Computed values

Within GAM, Sc2HfC2 (space group Immm) is found to have a computed E_gap of 0.0 eV.
Within GW (G0W0@HSE06), HgTl2PbCl4 (space group C2/m) is found to have a computed E_gap of 3.3 eV.
MoCo3 (space group Pm-3m) was studied in PBEsol+DMFT, where its computed E_gap equals 0.0 eV.
Within r2SCAN meta-GGA, Au2AgSn3In2 (space group P-4m2) is found to have a computed E_gap of 0.0 eV.
Within GW (G0W0@r2SCAN), YBiO2I2 (space group P4mm) ((001) biaxial strain, ε = +1%) is found to have a computed E_gap of 3.1 eV.
ordered In0.5Al0.5P0.75As0.25 (space group P-4m2) (using the In2Ga2P3As cell parameters) was studied in HSE12s, where its computed E_gap equals 1.9 eV.
Within GGA-PBEsol, Li5PS (space group P4/mmm) is found to have a computed E_gap of 1.4 eV.
zinc-blende ZnS (space group F-43m) (-3% biaxial strain in the (111) plane) was studied in DFT-LDA, where its computed E_gap equals 1.9 eV. In experiments on unstrained ZnS (zinc-blende, F-43m), the band gap is 3.67 eV (298 K, direct, optical absorption).